Calculated properties

Formula & Case & Functional & Remark & Shortest Te-N distance (center to ligand) [Å] & Longest Te-N distance (center to ligand) [Å] & N-Te-N angle [degrees] \\
\hline
gaseous Te(NH2)(NHtBu)⁺ & doublet, cation of: amido(tert-butylamido)tellurium & ωB97X-D3(BJ) & the ion is at best metastable & 1.939 & 1.960 & 92 \\